Calculated properties

Formula & Space group & System & Method & Result \\
\hline
tetragonal Zn16PbGe7Si8As32 & P-4 & spin-restricted & r2SCANh & theoretical VBM–CBM gap 1.33 eV \\
cubic Al2Mo3O12 & Ia-3d & - & r2SCAN+U+rVV10 & formation energy -2.25 eV/atom \\
ScZr2V3N3 & Pmmn & - & r2SCAN meta-GGA & formation energy -1.37 eV/atom \\
Ti2Nb2W2HgBi & Cmcm & - & r2SCAN meta-GGA & rigidity modulus 39 GPa; Young's modulus of elasticity 107 GPa \\
monoclinic Y12PdBi6Se5 & C2/m & - & r2SCAN meta-GGA & atomic volume 27.8 Å3/atom \\
hexagonal Sc4SiN3 & P6_3/mmc & - & r2SCAN+rVV10 & rigidity modulus 127 GPa; Young's modulus of elasticity 304 GPa \\
tetragonal UAl4C4 & I4/m & - & HSE06 hybrid DFT & theoretical VBM–CBM gap 0.00 eV \\
monoclinic Ta8W7Au6 & C2/m & (001) surface plane & r2SCAN meta-GGA & surface energy γ 1.12 J m⁻² \\